Calculated properties

Calculations on Hf4Zr3Ti (#25) with DFT (r2SCAN) yield a density of states at the Fermi energy of 0.99 per eV per atom.
Calculations on NiRuGaAl (#47) with DFT (r2SCAN) yield a density of states at the Fermi energy of 0.24 per eV per atom.
With DFT (r2SCAN), we obtain for SrRhPdSn2 (#129) a density of states at the Fermi energy of 0.53 per eV per atom.
Calculations on NiRu2Ir3 (P21/m) with DFT (r2SCAN) yield a density of states at the Fermi energy of 0.87 per eV per atom.
Calculations on La2Co2Ge (C2/c) with DFT (r2SCAN) yield a density of states at the Fermi energy of 0.64 per eV per atom.
Calculations on La3RhPd (#2) with DFT (r2SCAN) yield a density of states at the Fermi energy of 0.89 per eV per atom.
With DFT (r2SCAN), we obtain for Ca2MgAg4Al3 (#115) a density of states at the Fermi energy of 0.47 per eV per atom.
Calculations on Ir2AuZn4 (#65) with DFT (r2SCAN) yield a density of states at the Fermi energy of 0.26 per eV per atom.
Calculations on BaPd4As2 (#65) with DFT (r2SCAN) yield a density of states at the Fermi energy of 0.52 per eV per atom.
With DFT (r2SCAN), we obtain for MgMnP (#129) a density of states at the Fermi energy of 0.39 per eV per atom.
Calculations on LaCu2Si (#166) with DFT (r2SCAN) yield a density of states at the Fermi energy of 0.63 per eV per atom.
Calculations on Rb3Li2ZnF9 (#164) with DFT (r2SCAN) yield a density of states at the Fermi energy of 0.49 per eV per atom.